{"compound": "amorphous In-Ga-Zn oxide (In:Ga:Zn = 2:1:2)", "system": "O atom (bonded to 2 In and 1 Ga; to 3 In and 1 Ga without the defect; 2.75 Å from the defect) at an O vacancy (charge +2; the missing O was bonded to 2 In, 1 Ga and 1 Zn; nearest metals Ga at 2.1 Å, Zn at 2.4 Å, In at 2.4 Å, In at 2.7 Å and Ga at 3.0 Å)", "method": "r2SCAN", "remark": "such values missed their lab check; a learned potential made the glass; includes a lasting rearrangement of the glass", "quadrupole coupling C_Q of ¹⁷O [MHz]": 3.20, "field-gradient asymmetry η": 0.45}
{"compound": "amorphous In-Zn mixed oxide with a molar In-to-Zn ratio of 1:5", "system": "O atom (bonded to 1 In and 3 Zn; 2.22 Å from the defect) at an O vacancy (charge 0; the missing O was bonded to 4 Zn; nearest metals Zn at 1.6 Å, Zn at 1.7 Å, Zn at 1.8 Å, Zn at 2.0 Å and Zn at 3.4 Å)", "method": "HSE06 on r²SCAN geometries", "remark": "such values missed their lab check; a learned potential made the glass", "quadrupole coupling C_Q of ¹⁷O [MHz]": 1.72}
{"compound": "amorphous mixed oxide of indium, gallium and zinc in the atomic proportions 1:2:1", "system": "O atom (bonded to 2 Ga and 1 Zn; 2.80 Å from the defect) at an O vacancy holding one H (charge -1; as H on metal; the missing O was bonded to 2 In, 1 Ga and 1 Zn; nearest metals Zn at 1.9 Å, In at 2.3 Å, In at 2.3 Å, Ga at 2.5 Å and In at 3.4 Å)", "method": "r2SCAN", "remark": "such values missed their lab check; a learned potential made the glass; it may ionize in a larger cell; metals trap two of the electrons, and in HSE06 such forms are almost never as stable as charge +1", "quadrupole coupling C_Q of ¹⁷O [MHz]": 6.04, "field-gradient asymmetry η": 0.45}
{"compound": "amorphous In-Ga mixed oxide with a molar In-to-Ga ratio of 1:5", "system": "O atom (bonded to 1 In and 2 Ga; 3.21 Å from the defect) at an O vacancy (charge +2; the missing O was bonded to 1 In and 2 Ga; nearest metals Ga at 1.7 Å, Ga at 2.3 Å, In at 2.5 Å, Ga at 3.0 Å and Ga at 3.2 Å)", "method": "r2SCAN", "remark": "such values missed their lab check; a learned potential made the glass; the sign means little, as η is near 1", "quadrupole coupling C_Q of ¹⁷O [MHz]": -4.68, "field-gradient asymmetry η": 0.94}
{"compound": "amorphous In-Zn mixed oxide with a molar In-to-Zn ratio of 1:1", "system": "O atom (bonded to 3 In; 2.53 Å from the defect) at an O vacancy (charge +2; the missing O was bonded to 2 In and 2 Zn; nearest metals Zn at 2.1 Å, Zn at 2.2 Å, In at 2.3 Å, In at 2.8 Å and In at 3.3 Å)", "method": "r2SCAN", "remark": "such values missed their lab check; a learned potential made the glass", "quadrupole coupling C_Q of ¹⁷O [MHz]": 4.08, "field-gradient asymmetry η": 0.52}
{"compound": "amorphous mixed oxide of indium, gallium and zinc in the atomic proportions 3:2:1", "system": "O atom (bonded to 2 In and 2 Ga; 2.93 Å from the defect) at interstitial H (charge -1; as H on metal; nearest metals Ga at 1.5 Å, In at 2.3 Å, Ga at 3.4 Å, Ga at 3.7 Å and Zn at 3.8 Å)", "method": "HSE06 on r²SCAN geometries", "remark": "such values missed their lab check; a learned potential made the glass; usually not the lowest form at this charge; includes a lasting rearrangement of the glass", "quadrupole coupling C_Q of ¹⁷O [MHz]": 3.10}
{"compound": "amorphous In-Zn mixed oxide with a molar In-to-Zn ratio of 5:1", "system": "O atom (bonded to 4 In at 2.08 to 2.61 Å), defect-free, quenched sample 4", "method": "r²SCAN with semicore states", "remark": "such values missed their lab check; a learned potential made the glass", "quadrupole coupling C_Q of ¹⁷O [MHz]": 3.59}
{"compound": "amorphous mixed oxide of indium, gallium and zinc in the atomic proportions 1:3:6", "system": "O atom (bonded to 1 In and 2 Ga; 3.26 Å from the defect) at an O vacancy holding one H (charge +1; as H on metal; the missing O was bonded to 1 In, 1 Ga and 2 Zn; nearest metals Zn at 1.9 Å, Zn at 2.0 Å, Ga at 2.4 Å, In at 2.4 Å and Zn at 2.9 Å)", "method": "HSE06 on r²SCAN geometries", "remark": "such values missed their lab check; a learned potential made the glass", "quadrupole coupling C_Q of ¹⁷O [MHz]": 4.74}
{"compound": "amorphous In-Ga mixed oxide with a molar In-to-Ga ratio of 3:1", "system": "O atom (neighbours In at 2.10 Å (which has 5 O), In at 2.18 Å (5 O), In at 2.35 Å (5 O), In at 2.38 Å (5 O); 2.6 Å from the defect) at an O vacancy holding two H (charge 0; as two H on metals; the missing O was bonded to 4 In; nearest metals In at 2.2 Å, In at 2.2 Å, In at 2.2 Å, In at 2.4 Å and In at 3.7 Å)", "method": "HSE06 on r²SCAN geometries", "remark": "such values missed their lab check; a learned potential made the glass", "quadrupole coupling C_Q of ¹⁷O [MHz]": -1.87, "field-gradient asymmetry η": 0.42}
{"compound": "amorphous mixed oxide of indium, gallium and zinc in the atomic proportions 1:4:1", "system": "O atom (bonded to 1 In and 2 Ga; 2.94 Å from the defect) at an O vacancy (charge 0; the missing O was bonded to 2 Ga and 1 Zn; nearest metals Ga at 1.6 Å, Zn at 1.7 Å, Ga at 2.2 Å, Ga at 2.6 Å and In at 3.3 Å)", "method": "HSE06 on r²SCAN geometries", "remark": "such values missed their lab check; a learned potential made the glass", "quadrupole coupling C_Q of ¹⁷O [MHz]": 6.32}
{"compound": "amorphous Ga-Zn oxide (Ga:Zn = 2:1)", "system": "O atom (bonded to 2 Ga and 1 Zn; to 3 Ga and 1 Zn without the defect; 2.61 Å from the defect) at an O vacancy holding one H (charge +1; as H on metal; the missing O was bonded to 2 Ga and 1 Zn; nearest metals Ga at 1.7 Å, Zn at 2.0 Å, Ga at 2.5 Å, Zn at 2.9 Å and Ga at 3.1 Å)", "method": "r2SCAN", "remark": "such values missed their lab check; a learned potential made the glass; includes a lasting rearrangement of the glass", "quadrupole coupling C_Q of ¹⁷O [MHz]": 5.53, "field-gradient asymmetry η": 0.29}
{"compound": "amorphous In-Zn oxide (In:Zn = 1:2)", "system": "O atom (bonded to 1 In and 3 Zn; 3.76 Å from the defect) (the lower in coupling of 2 such) at an O vacancy (charge 0; the missing O was bonded to 1 In and 3 Zn; nearest metals Zn at 1.7 Å, In at 2.4 Å, Zn at 2.4 Å, Zn at 2.7 Å and Zn at 3.0 Å)", "method": "LAK on r²SCAN geometries", "remark": "such values missed their lab check; a learned potential made the glass", "quadrupole coupling C_Q of ¹⁷O [MHz]": 2.39}
{"compound": "amorphous In-Zn mixed oxide with a molar In-to-Zn ratio of 1:3", "system": "O atom (bonded to 1 In and 3 Zn; 2.94 Å from the defect) at interstitial H (charge -1; as H on metal; nearest metals In at 1.8 Å, Zn at 2.5 Å, Zn at 2.6 Å, Zn at 2.7 Å and Zn at 3.2 Å)", "method": "LAK on r²SCAN geometries", "remark": "such values missed their lab check; a learned potential made the glass; usually not the lowest form at this charge", "quadrupole coupling C_Q of ¹⁷O [MHz]": -2.17}
{"compound": "amorphous In-Ga-Zn oxide (In:Ga:Zn = 3:1:2)", "system": "O atom (neighbours Zn at 2.05 Å (which has 4 O), In at 2.08 Å (5 O), In at 2.13 Å (5 O), Zn at 2.21 Å (4 O); 2.48 Å from the defect) at an O vacancy (charge +2; the missing O was bonded to 2 In and 1 Zn; nearest metals Zn at 2.2 Å, In at 2.3 Å, In at 2.4 Å, Zn at 2.7 Å and In at 3.0 Å)", "method": "HSE06 on r²SCAN geometries", "remark": "such values missed their lab check; a learned potential made the glass; includes a lasting rearrangement of the glass", "quadrupole coupling C_Q of ¹⁷O [MHz]": -2.71, "field-gradient asymmetry η": 0.47}
{"compound": "amorphous Ga2O3 (a-Ga2O3)", "system": "O atom (bonded to 3 Ga; 3.35 Å from the defect) at an O vacancy (charge 0; the missing O was bonded to 3 Ga; nearest metals Ga at 1.4 Å, Ga at 1.5 Å, Ga at 2.8 Å, Ga at 3.2 Å and Ga at 3.3 Å)", "method": "LAK on r²SCAN geometries", "remark": "such values missed their lab check; a learned potential made the glass", "quadrupole coupling C_Q of ¹⁷O [MHz]": 4.06}
{"compound": "amorphous Ga-Zn oxide (Ga:Zn = 5:1)", "system": "O atom (bonded to 3 Ga; 3.79 Å from the defect) at an O vacancy (charge +2; the missing O was bonded to 3 Ga; nearest metals Ga at 2.0 Å, Ga at 2.1 Å, Ga at 2.7 Å, Ga at 2.9 Å and Ga at 3.3 Å)", "method": "HSE06 on r²SCAN geometries", "remark": "such values missed their lab check; a learned potential made the glass; includes a lasting rearrangement of the glass", "quadrupole coupling C_Q of ¹⁷O [MHz]": -4.87}
{"compound": "amorphous Ga-Zn mixed oxide with a molar Ga-to-Zn ratio of 1:1", "system": "O atom (bonded to 1 Ga and 2 Zn; 3.27 Å from the defect) at an O vacancy (charge 0; the missing O was bonded to 2 Ga and 1 Zn; nearest metals Zn at 1.4 Å, Ga at 1.7 Å, Ga at 3.0 Å, Ga at 3.1 Å and Ga at 3.4 Å)", "method": "r2SCAN", "remark": "such values missed their lab check; a learned potential made the glass", "quadrupole coupling C_Q of ¹⁷O [MHz]": 4.93, "field-gradient asymmetry η": 0.57}
{"compound": "amorphous mixed oxide of indium, gallium and zinc in the atomic proportions 2:3:1", "system": "O atom (bonded to 1 In, 1 Ga and 1 Zn; 3.11 Å from the defect) at an O vacancy holding two H (charge 0; as two H on metals; the missing O was bonded to 1 In, 2 Ga and 1 Zn; nearest metals Ga at 2.0 Å, Ga at 2.2 Å, In at 2.3 Å, Zn at 2.8 Å and Ga at 3.4 Å)", "method": "HSE06 on r²SCAN geometries", "remark": "such values missed their lab check; a learned potential made the glass", "quadrupole coupling C_Q of ¹⁷O [MHz]": 4.66}
{"compound": "amorphous Ga-Zn mixed oxide with a molar Ga-to-Zn ratio of 1:5", "system": "O atom (bonded to 4 Zn; 2.59 Å from the defect) at an O vacancy holding one H (charge -1; as H on metal; the missing O was bonded to 2 Ga and 1 Zn; nearest metals Ga at 1.4 Å, Ga at 1.6 Å, Zn at 1.7 Å, Zn at 3.2 Å and Zn at 3.3 Å)", "method": "LAK on r²SCAN geometries", "remark": "such values missed their lab check; a learned potential made the glass; it may ionize in a larger cell; metals trap two of the electrons, and in HSE06 such forms are almost never as stable as charge +1", "quadrupole coupling C_Q of ¹⁷O [MHz]": -2.10}
{"compound": "amorphous mixed oxide of indium, gallium and zinc in the atomic proportions 3:1:1", "system": "O atom (bonded to 2 In and 1 Zn; 3.91 Å from the defect) at an O vacancy with one H 3.9 Å away (charge +1; as H on metal; the missing O was bonded to 1 In and 3 Zn; the metals nearest to the vacant site are Zn at 2.0 Å, Zn at 2.1 Å, Zn at 2.4 Å, In at 2.5 Å and In at 3.0 Å)", "method": "LAK on r²SCAN geometries", "remark": "such values missed their lab check; a learned potential made the glass", "quadrupole coupling C_Q of ¹⁷O [MHz]": 4.32}
{"compound": "amorphous In-Ga-Zn oxide (In:Ga:Zn = 1:3:2)", "system": "O atom (bonded to 1 In, 1 Ga and 1 Zn; 2.81 Å from the defect) at interstitial H (charge +1; as a hydroxyl; nearest metals Zn at 2.2 Å, Zn at 2.4 Å, In at 2.6 Å, Zn at 2.6 Å and Ga at 2.9 Å)", "method": "LAK on r²SCAN geometries", "remark": "such values missed their lab check; a learned potential made the glass", "quadrupole coupling C_Q of ¹⁷O [MHz]": 4.50}
{"compound": "amorphous In-Ga mixed oxide with a molar In-to-Ga ratio of 1:1", "system": "O atom (bonded to 2 In and 1 Ga; 2.42 Å from the defect) at interstitial H (charge -1; as a hydroxyl; nearest metals Ga at 2.3 Å, Ga at 2.6 Å, In at 2.6 Å, In at 2.9 Å and Ga at 3.1 Å)", "method": "LAK on r²SCAN geometries", "remark": "such values missed their lab check; a learned potential made the glass; metals trap two of the electrons, and in HSE06 such forms are almost never as stable as charge +1; includes a lasting rearrangement of the glass", "quadrupole coupling C_Q of ¹⁷O [MHz]": 4.73}
{"compound": "amorphous InGaZnO4 generated with a cooling rate of 3 K/ps", "system": "O atom (bonded to 1 In, 1 Ga and 1 Zn; 2.49 Å from the defect) at interstitial H (charge -1; as H on metal; nearest metals In at 1.8 Å, Zn at 2.5 Å, Ga at 2.9 Å, In at 3.1 Å and Ga at 3.1 Å)", "method": "HSE06 on r²SCAN geometries", "remark": "such values missed their lab check; a learned potential made the glass; usually not the lowest form at this charge; includes a lasting rearrangement of the glass", "quadrupole coupling C_Q of ¹⁷O [MHz]": 4.91}
{"compound": "amorphous In-Zn mixed oxide with a molar In-to-Zn ratio of 2:1", "system": "O atom (neighbours In at 2.21 Å (which has 5 O), In at 2.29 Å (5 O), In at 2.31 Å (5 O), In at 2.39 Å (5 O); 1.84 Å from the defect) at an O vacancy (charge +2; the missing O was bonded to 4 In and 1 Zn; nearest metals In at 2.3 Å, In at 2.3 Å, Zn at 2.4 Å, In at 2.4 Å and In at 2.5 Å)", "method": "LAK on r²SCAN geometries", "remark": "such values missed their lab check; a learned potential made the glass", "quadrupole coupling C_Q of ¹⁷O [MHz]": -1.63, "field-gradient asymmetry η": 0.75}